DFT results

| formula | symmetry | case | theory | remark | result |
|---|---|---|---|---|---|
| C$_{28}$H$_{26}$Pb$_2$ | P-1 | - | M08-SO | - | calculated band gap 3.6 eV |
| AlK$_3$P$_2$ | C2/c | - | GGA-PBEsol | - | bulk modulus 15 GPa |
| Mg$_2$Ge$_2$P$_3$As | C2 | - | PBEsol+D3 | doubtful | mean electron effective mass 0.34 m_e |
| TlF | - | sheet | GGA-PBEsol | - | lattice constant a 5.202 Å; lattice constant b 5.207 Å; mean distance to the nearest neighbour 2.435 Å; height between the outermost atoms 3.141 Å |
| Au$_7$Cr$_3$ | C2/m | - | HSE | not the ground state | calculated band gap 0.0 eV |
| Ti2VMoS8 | Pmm2 | - | BEEF-vdW | - | density of states within about 0.4 eV of the Fermi level 0.475 states/eV per atom |
| Al$_4$Cu$_3$Ir | P4/mmm | - | r²SCAN | - | volume 13 Å³/atom |
| Ga$_2$CuMn | P4/mmm | - | MS-B86bl | - | density of states within about 0.2 eV of the Fermi level 0.349 states/eV per atom; mean Fermi velocity 5.682 10⁵ m/s; spin polarisation near the Fermi level 22.52 %; largest spin moment on one atom 2.637 μB |
| C10H10Cl4N2Pt | C2/m | at 3 GPa | HSE06+D3(BJ) | - | calculated smallest direct gap 2.173 eV |
| AuFeY$_2$ | P4/mmm | - | HSE | doubtful | net magnetic moment 0.5 μB/atom |
| Bi$_3$S$_4$ | R-3m | biaxially strained by +0.8% in the (0001) plane | r²SCAN+D3(BJ) | - | lattice constant a 4.222 Å; lattice constant c 35.74 Å; density 6.819 g/cm³; mean distance to the nearest neighbour 2.788 Å; shortest distance from Bi to its first shell of neighbours 2.731 Å; longest distance from Bi to its first shell of neighbours 2.864 Å |
| TaAlBa$_2$O$_6$ | Fm-3m | - | B3LYP | - | calculated band gap 5.5 eV |